Relaxed structures from a DFT study of the recoil ejection of Br from the surface of aminated monoclinic HfO2(001), with 3.8 bridging NH2 and 3.8 bridging OH per nm², then modified (NH2 replaced by Br: 2.8 per nm²)

They can include metastable forms, forms that only their symmetry keeps from distorting, and reference structures, such as a clean host or a free molecule. Many lattices were held, and may come from another functional. Learned potentials proposed many of the starting structures, and made any amorphous part.

A slab (3 Br, 18 H, 32 Hf, 5 N and 64 O atoms), relaxed in r2SCAN with the first 40 atoms held:
122
Lattice="10.179 0 0 0 10.3684 0 0 0 26.7" pbc="T T F"
H 9.373 1.047 2
H 4.284 1.05 2.001
H 4.287 6.232 2
H 9.374 6.232 2.001
H 3.098 2.048 2.49
H 8.188 2.046 2.488
H 3.101 7.231 2.486
H 8.187 7.23 2.488
N 3.767 1.36 2.815
N 8.857 1.359 2.814
N 3.769 6.543 2.813
N 8.856 6.543 2.815
O 4.429 3.962 3.258
O 9.518 3.962 3.258
O 4.428 9.146 3.258
O 9.518 9.146 3.258
H 0.518 0.019 3.366
H 5.608 0.019 3.366
H 0.519 5.203 3.366
H 5.607 5.203 3.37
O 1.145 0.739 3.639
O 6.234 0.739 3.64
O 1.146 5.925 3.638
O 6.234 5.923 3.642
Hf 2.993 4.974 4.156
Hf 8.082 4.974 4.157
Hf 2.992 10.159 4.157
Hf 8.082 10.158 4.157
Hf 5.071 2.413 4.382
Hf 10.161 2.412 4.382
Hf 5.071 7.597 4.382
Hf 10.16 7.596 4.382
O 1.775 3.385 4.637
O 6.864 3.384 4.637
O 1.775 8.568 4.637
O 6.864 8.569 4.637
O 3.574 1.24 5.471
O 8.664 1.239 5.47
O 3.574 6.424 5.47
O 8.663 6.423 5.471
O 4.036 3.896 5.775
O 9.125 3.898 5.776
O 4.037 9.08 5.764
O 9.119 9.079 5.781
O 0.777 1.703 6.325
O 5.871 1.701 6.322
O 0.776 6.89 6.324
O 5.866 6.89 6.323
Hf 2.453 2.789 6.645
Hf 7.544 2.79 6.643
Hf 2.46 7.965 6.635
Hf 7.549 7.961 6.649
Hf 4.713 0.216 7.087
Hf 9.796 0.221 7.095
Hf 4.719 5.4 7.095
Hf 9.802 5.408 7.098
O 1.35 4.343 7.322
O 6.446 4.344 7.318
O 1.334 9.503 7.325
O 6.436 9.503 7.338
O 3.141 1.344 8.038
O 8.22 1.345 8.046
O 3.136 6.521 8.04
O 8.233 6.53 8.05
O 3.625 3.856 8.347
O 8.717 3.858 8.344
O 3.62 9.024 8.309
O 8.717 9.035 8.374
O 0.342 0.846 8.971
O 5.435 0.842 8.967
O 0.35 6.037 8.995
O 5.452 6.045 8.977
Hf 2.06 10.131 9.241
Hf 2.074 4.975 9.263
Hf 7.183 4.992 9.263
Hf 7.156 10.141 9.263
Hf 4.265 2.352 9.668
Hf 9.347 2.361 9.67
Hf 4.249 7.54 9.666
Hf 9.388 7.559 9.73
O 0.955 3.385 9.864
O 6.034 3.411 9.857
O 0.956 8.598 9.945
O 6.004 8.608 9.937
O 2.733 1.203 10.617
O 7.823 1.223 10.626
O 2.778 6.394 10.622
O 7.867 6.418 10.639
O 3.242 9.088 10.894
O 3.241 3.885 10.988
O 8.33 3.928 10.985
O 8.27 9.108 11.019
O 5.051 1.713 11.56
O 10.111 1.733 11.567
O 5.018 6.911 11.612
O 10.163 6.947 11.658
Hf 1.567 2.818 11.787
Hf 6.653 2.854 11.778
Hf 1.65 8.111 11.94
Hf 6.635 8.051 11.86
Hf 3.902 0.148 12.206
Hf 3.974 5.331 12.24
Hf 8.998 0.208 12.261
Hf 9.093 5.382 12.264
O 0.637 4.379 12.425
O 0.513 9.63 12.41
O 5.722 4.4 12.452
O 5.594 9.541 12.57
O 2.508 6.583 13.141
O 7.652 6.763 13.131
O 2.678 1.676 13.166
O 7.766 1.781 13.156
N 2.857 9.251 13.61
H 2.952 2.148 13.975
H 7.908 2.064 14.071
H 2.286 6.346 14.053
H 7.659 6.804 14.098
H 3.436 8.626 14.166
H 2.183 9.698 14.225
Br 8.384 9.508 14.578
Br 3.592 4.298 14.697
Br 8.765 4.494 14.732
